Simulation summary

formula, symmetry, case, functional, migration barrier for Ca by vacancies along the easiest path [eV]
Ca2Y3Ge3, P63/mcm, "ion: Ca, by: vacancy, directions: 1", "r²SCAN (on a learned potential's structures, which DFT didn't relax again where its forces were small, with any size correction from that potential's own relaxations)", 0.85